Computed values

According to DFT-PBE, SiO2 (I41/amd) (remark: doubtful: it includes the strain energy of another functional's geometry) has a structural energy difference relative to the Pccn form of 230.2 meV/atom.

According to MACE-MPA-0 (machine-learned potential), LiMnF₃ (R-3) (remark: not the ground state) has a structural energy difference relative to the Pccn form of 29.43 meV/atom.